crystal & system & method & remark & result \\
\hline
decomposition of surface-bound MoCl$_2$ to surface-bound MoCl and Cl on Mo(110) with 5.3 coadsorbed C atoms per nm² & surface cell area 1.12 nm² & harmonic transition-state theory on r²SCAN+rVV10//rev-vdW-DF2 & the same calculation in rev-vdW-DF2 missed its lab check on clean surfaces' barriers; the surface itself rearranges; the layer has a lower arrangement that the search missed; the layer rearranges into a higher form than its reference, and a lower one may exist & log10 of the forward rate coefficient in s⁻¹ at 200 °C 12.0; log10 of the forward rate coefficient in s⁻¹ at 300 °C 12.0; log10 of the forward rate coefficient in s⁻¹ at 400 °C 12.1 \\
the reaction RuCl(CO)* → RuCl* + CO* on Al-terminated RuAl(100) & - & harmonic transition-state theory on RPBE//rev-vdW-DF2 & - & log10 of the forward rate coefficient in s⁻¹ at 200 °C -4.9; log10 of the forward rate coefficient in s⁻¹ at 300 °C -1.8; log10 of the forward rate coefficient in s⁻¹ at 400 °C 0.3; log10 of the site-normalized backward rate constant in s⁻¹ at unit coverages, 300 °C 6.3 \\
reaction Ru(EtCp)(dmpd)* + O* → Ru(dmpd)* + cyclo[C(CH2CH3)(O)CHCHCHCH]* on Ru(10-15) & dmpd: 2,4-dimethylpentadienyl & harmonic transition-state theory on r²SCAN+rVV10//rev-vdW-DF2 & the same calculation in rev-vdW-DF2 missed its lab check on barriers; the saddle is only one stage's, and another may be higher; a lower path, on which other bonds change too, may exist; the barrier may be far too high, as the path may not begin at the reactant's lowest pose; DFT didn't follow the whole path & log10 k$_{fwd}$ (s⁻¹ per site, unit coverages) at 200 °C -18.5; log10 k$_{fwd}$ (s⁻¹ per site, unit coverages) at 300 °C -13.0; log10 k$_{fwd}$ (s⁻¹ per site, unit coverages) at 400 °C -9.2; log10 of the site-normalized backward rate constant in s⁻¹ at unit coverages, 300 °C -16.1 \\
AlHCl$_2$* -> AlHCl* + Cl* on γ-TiAl(110) with Al termination & - & harmonic transition-state theory on RPBE//rev-vdW-DF2 & - & log10 of the forward rate coefficient in s⁻¹ at 200 °C 9.0; log10 of the forward rate coefficient in s⁻¹ at 300 °C 9.7; log10 of the forward rate coefficient in s⁻¹ at 400 °C 10.1; log10 of the site-normalized backward rate constant in s⁻¹ at unit coverages, 300 °C 11.3; log10 of the reactive uptake coefficient per gas-surface collision at T = 300 °C 0.0 \\
the reaction CH2NH2* → CH2NH* + H* on Co(0001) & - & harmonic transition-state theory on r²SCAN+rVV10//rev-vdW-DF2 & the same calculation in rev-vdW-DF2 missed its lab check on barriers & log10 of the forward rate coefficient in s⁻¹ at 200 °C 4.5; log10 of the forward rate coefficient in s⁻¹ at 300 °C 6.0; log10 of the forward rate coefficient in s⁻¹ at 400 °C 7.1; log10 of the site-normalized backward rate constant in s⁻¹ at unit coverages, 300 °C 2.4 \\
dissociation of adsorbed CCCC into 2 adsorbed C2 on the Si-terminated CoSi$_2$(111) surface & - & harmonic transition-state theory on RPBE//rev-vdW-DF2 & the surface itself rearranges & log10 of the forward rate coefficient in s⁻¹ at 200 °C 7.6; log10 of the forward rate coefficient in s⁻¹ at 300 °C 8.7; log10 of the forward rate coefficient in s⁻¹ at 400 °C 9.4; log10 of the site-normalized backward rate constant in s⁻¹ at unit coverages, 300 °C 9.3 \\
reaction Al(EtCp)I2* → Al(EtCp)I* + I* on Al/Ir-terminated IrAl(110) & - & harmonic transition-state theory on RPBE//rev-vdW-DF2 & the barrier may be too low, as DFT didn't follow the whole path; the barrier may be far too high, as the path may not begin at the reactant's lowest pose & log10 of the forward rate coefficient in s⁻¹ at 200 °C 7.7; log10 of the forward rate coefficient in s⁻¹ at 300 °C 8.7; log10 of the forward rate coefficient in s⁻¹ at 400 °C 9.4; log10 of the site-normalized backward rate constant in s⁻¹ at unit coverages, 300 °C 5.8; log10 of the reactive uptake coefficient per gas-surface collision at T = 300 °C 0.0 \\
decomposition of adsorbed hexafluoroacetylacetonate to adsorbed CF$_2$C(O)CHC(CF$_3$)O and adsorbed F on Cu(111) & hfac: hexafluoroacetylacetonate & harmonic transition-state theory on optB88-vdW//rev-vdW-DF2 & the same calculation in rev-vdW-DF2 missed its lab check on barriers & log10 of the forward rate coefficient in s⁻¹ at 200 °C 3.8; log10 of the forward rate coefficient in s⁻¹ at 300 °C 5.3; log10 of the forward rate coefficient in s⁻¹ at 400 °C 6.4; log10 of the site-normalized backward rate constant in s⁻¹ at unit coverages, 300 °C 6.3 \\